First-principles data

We ran r2SCAN on r2SCAN+rVV10 geometries on reacted SiBr4 (split into BrSi (on Rh) and 3 × Br (on Rh)) on clean Rh(111) surface (coverage 1.01 per nm²) (remark: other products may be lower) and found that its adsorbate-modified work function is 4.88 eV.
We ran r2SCAN+rVV10//PBE0-D3(BJ) on the gas-phase reaction Ta((CH3)3CN)(N(CH3)2)3 → TaH((CH3)3CN)(N(CH3)2)2 + CH3NCH2 (remark: not checked against measurements) and found that its ΔH_rxn at 298 K is 192.7 kJ/mol.
When the gas-phase reaction [AlF3]2 → 2 AlF3 is calculated with a collision-limit estimate on CCSD(T)//PBE0-D3(BJ) (remark: not checked against measurements), the maximum possible log10 k∞ at 200 °C, k∞ in s⁻¹ is -4.6, the maximum possible log10 k∞ at 300 °C, k∞ in s⁻¹ is -0.7 and the maximum possible log10 k∞ at 400 °C, k∞ in s⁻¹ is 2.1.
When wurtzite ZnO with Li on 8.33% of the cation sites and B on 8.33% of the cation sites (stress-free, one quasi-random Zn40Li4B4O48 cell) is calculated with DFT (LDA) (remark: not checked against measurements), the ε11^S (static, ⊥ c) is 9.82 and the static relative permittivity εr along c at constant strain is 9.88.
We ran r2SCAN on r2SCAN+rVV10 geometries on a Mo atom (in Cl3HMoS; bonded to 3 Cl and S, and to O of the surface) of the adsorbed product of the step O-MoCl4* + H2S → O-MoCl3(SH)* + HCl (earlier: MoCl5 binds at O-H and loses Cl as HCl) on α-cristobalite SiO2(101) with 4.9 single silanols per nm² (coverage 0.61 per nm²) (remark: the product may have lower forms; less sure, as electrons probably drifted into a level that the hole pulls down) and found that its Bader charge of Mo with the core hole (hole charge included) is 1.74 e, its on-site spin magnetic moment μs of Mo (XPS final state, with core hole) is 0.75 Bohr magnetons and its Bader electrons gained by the adsorbate upon core-hole creation (overestimates the charge transfer) is 0.34.
When polar orthorhombic (Pca21) Hf0.5Zr0.5O2 with Ga on 6.25% of the cation sites and compensating vacancies on 1.56% of the O sites ((111) film at 0% biaxial strain, one quasi-random Hf15Zr15Ga2O63 cell) is calculated with r2SCAN+rVV10, the average Born effective charge of Ga is 3.49 e, the average Born effective charge of Hf is 5.21 e, the average Born effective charge of Zr is 5.30 e and the average Born effective charge of O is -2.61 e.
When the ligand-exchange pathway from WOCl4 + Al(C2H5)3 to WO(C2H5)Cl3 + Al(C2H5)2Cl in the gas phase is calculated with transition-state theory with Eckart tunneling on r2SCAN-D4//ωB97X-D3(BJ) (remark: not checked against measurements; overstated, as the saddle lies below the reactants), the log10 of the high-pressure-limit rate constant (cm³ molecule⁻¹ s⁻¹) at 100 °C is -14.6, the log10 of the high-pressure-limit rate constant (cm³ molecule⁻¹ s⁻¹) at 200 °C is -14.9, the log10 of the high-pressure-limit rate constant (cm³ molecule⁻¹ s⁻¹) at 300 °C is -15.1 and the log10 of the high-pressure-limit rate constant (cm³ molecule⁻¹ s⁻¹) at 400 °C is -15.1.
We ran B2GP-PLYP-D3(BJ)//ωB97X-D3(BJ) on the gas-phase dissociation CF3COMe → CF3CO + CH3 (parent molecule: 1,1,1-trifluoroacetone) (remark: not checked against measurements) and found that its dissociation energy at 0 K is 3.70 eV.